Computed values

Task: estimate the SCAN result for a Ge atom occupying an Al lattice site (Ge_{Al}) (next to 8 Al and 4 V) in Ta-V-Al compound TaVAl6 [No. 123] (16.7% Ge).
Answer: density of states N(E) averaged over approximately E_F ± 0.4 eV 0.442 states/eV per atom

Experiment gives TaN (ε, hexagonal B35) a band gap of 0 eV (a metal, no gap).
Task: estimate the HSE06 result for tantalum nitride (TaN) [No. 109] (remark: doubtful: the k-points may have missed a band edge, or a crossing of bands).
Answer: calculated largest gap near E_F 1.049 eV and calculated HOMO-LUMO gap 1.049 eV

Q: What does HSE06 give for Gd substituting for La in delafossite LaCuO2 [R-3m] (1 in 13)?
A: The total spin magnetic moment of the cell is 7 μ_B and the maximum local spin moment is 6.839 μ_B.

Q: What does LDA give for a sheet of CoI3 [R-3] (2 layers)?
A: The calculated band gap E_g is 0.7 eV.

Q: What does r2SCAN give for TlSbO4(1 0 0) [No. 65] (6.9 Å film)?
A: The work function Φ is 7.5 eV.

Task: estimate the LDA result for nickel titanium silicide (Ni4TiSi3) [No. 35] (remark: doubtful: it includes the strain energy of another functional's geometry).
Answer: E_form -0.5 eV atom⁻¹

Q: What does HSE06 give for a neutral vacant Zr site (VZr) in zirconium tungsten silicide (Zr2WSi2) [No. 127] (30-atom cell, from the pure elements) (remark: doubtful: it includes the strain energy of another functional's geometry)?
A: The formation energy E_f is 5.1 eV.

Task: estimate the SOGGA result for a Ba atom occupying a Sr lattice site (BaSr) in beta-SrSi2 [No. 141] (1 in 10) (remark: doubtful: it includes the strain energy of another functional's geometry).
Answer: substitution energy 0.1 eV

Task: estimate the LDA result for neutral antisite Ru on the Pt sublattice (RuPt) in Ru-Co-Pt-Al compound Ru2CoPtAl4 [No. 65] (32-atom cell, from the pure elements) (remark: doubtful: it includes the strain energy of another functional's geometry).
Answer: formation energy E_f 1.1 eV

Q: What does PBEsol+DMFT give for a Ni atom occupying a W lattice site (NiW) (6-fold site) in tungsten arsenide (W2As3) [No. 12] (1 in 12)?
A: The largest long-lived d-shell local moment in the paramagnetic state is 0.107 μ_B and the largest instantaneous d-shell magnetic moment is 1.021 μ_B.

Q: What does PET-OMat-S (machine-learned potential) give for the (11-20) surface of Pt3Ni4 [R-3m] (5.3 Å film)?
A: The specific surface energy is 2.1 J/m2.

Q: What does HSE06+D3(BJ) give for ZrNbSe2Te2 [P2/m]?
A: The density of states N(E) averaged over approximately E_F ± 0.4 eV is 0.419 states/eV per atom.

Task: estimate the r2SCAN+SOC result for the (101) surface of Ti2Ge [P4/nmm] (9.7 Å film).
Answer: calculated band gap E_g 0.0 eV

Task: estimate the HISS result for the (1 1 0) surface plane of iron bismuth fluoride (FeBi2F8) [No. 12] (11.5 Å film).
Answer: net spin moment 0.4 μB per atom

Q: What does LDA give for the (0 0 1) surface plane of Nb-Au compound NbAu2 [No. 63] (7.2 Å film)?
A: The work function Φ is 5.3 eV.

Task: estimate the LDA result for the (1 1 0) surface plane of Pd-Au-Ag-Cu compound PdAuAgCu [No. 99] (4.0 Å film) (remark: doubtful: it includes the strain energy of another functional's geometry).
Answer: specific surface energy 1.8 J/m2

Q: What does TASK give for Mn2IrCo2CuAl2 [No. 115]?
A: The calculated band gap E_g is 0.0 eV.

Q: What does PBEsol give for the (1 0 0) surface plane of Sr-Pd compound Sr2Pd [No. 140] (3.7 Å film)?
A: The specific surface energy is 0.6 J/m2.

Task: estimate the PBEsol result for an Ag atom occupying a Ga lattice site (AgGa) in zincblende GaN (1 in 16).
Answer: substitution energy 5.7 eV

Q: What does r2SCAN give for a neutral Ge vacancy (site 1 of 6) in SnGe [P3m1] (36-atom cell, Ge-rich) (remark: doubtful: it includes the strain energy of another functional's geometry)?
A: The formation energy E_f is 1.8 eV.

Task: estimate the SevenNet-l3i5 (machine-learned potential) result for a neutral vacant S site (VS) (next to 1 Ag, 2 In and 1 Mg) in magnesium silver indium sulfide (Mg2AgInS4) [No. 8] (32-atom cell, from the pure elements).
Answer: formation energy E_f 2.3 eV

Q: What does PBEsol give for Mg6SSe5 [No. 157]?
A: The bulk modulus B is 50 GPa.

Task: estimate the r2SCAN+SOC result for the (0 1 0) surface plane of Ru-Cu-Al compound Ru3CuAl8 [No. 71] (8.3 Å film).
Answer: density of states N(E) averaged over approximately E_F ± 0.2 eV 0.271 states/eV per atom

Q: What does r2SCAN give for Pb4SnSe3Te2 [No. 107]?
A: The average volume per atom is 32 Å3/atom.

Task: estimate the PBEsol result for hafnium zirconium nickel germanide (HfZr3Ni4Ge4) [No. 6].
Answer: density of states N(E) averaged over approximately E_F ± 0.4 eV 0.460 states/eV per atom and formation energy referenced to the Pnma phases of HfNiGe and ZrNiGe 0.166 meV per atom

Q: What does PBEsol give for the (1 1 0) surface plane of Zr-Nb-Bi compound Zr2NbBi [No. 123] (12.9 Å film)?
A: The density of states N(E) averaged over approximately E_F ± 0.2 eV is 0.776 states/eV per atom.

Q: What does PBEsol give for ordered AlAs0.6Sb0.4(11-20) [No. 160] (6.2 Å film) (remark: doubtful: the gap is so narrow that the bands may be crossed or inverted)?
A: The calculated band gap E_g is 0.1 eV.

Q: What does HSE06+D3(BJ) give for ScTeI [P3m1]?
A: The calculated E_g (direct) is 2.691 eV.

Task: estimate the r2SCAN result for the (010) surface of Ba5ZnIn2 [Pbam] (21.2 Å film).
Answer: mean nearest-neighbour distance 3.509 Å, height difference between the highest and lowest nuclei in the film 20.87 Å and minimum interatomic distance 3.269 Å

Task: estimate the r2SCAN result for the (1 1 0) surface plane of Sr-Au-Bi compound SrAuBi [No. 216] (12.5 Å film).
Answer: VBM depth below vacuum 3.7 eV

Q: What does HSE06 give for a neutral vacant Ca site (VCa) in barium strontium calcium oxide (Ba2SrCaO4) [No. 10] (32-atom cell)?
A: The calculated largest gap near E_F is 2.953 eV, the calculated HOMO-LUMO gap is 0.000 eV, the total spin magnetic moment of the cell is 2 μ_B and the maximum local spin moment is 0.460 μ_B.

Q: What does r2SCAN give for CdIn2GeN4 [No. 121]?
A: The hole effective mass m_h* harmonically averaged over directions is 0.161 m₀, the shear modulus (VRH average) is 63.78 GPa, the VRH-averaged elastic modulus E is 167.7 GPa, the elastic stiffness constant C11 is 211.4 GPa, the elastic stiffness constant C12 is 121.7 GPa and the elastic stiffness constant C13 is 128.5 GPa.